Q: What does PBEsol give for In-substituted polar orthorhombic ZrO2 with In on 6.25% of cation sites and 1.56% of the O sites vacant to compensate it (ε = -2% (biaxial), (111) film, Zr30In2O63 SQS supercell, uniform P reversal along the tetragonal-mediated path) (remark: the same calculation in r2SCAN+rVV10 missed its lab check; real films switch at far lower fields)?
A: The forward-switching intrinsic E_c, from the steepest gradient of the energy–polarization path is 6.9 MV/cm and the intrinsic coercive field from max. dE/dP along the path, backward switching is 6.7 MV/cm.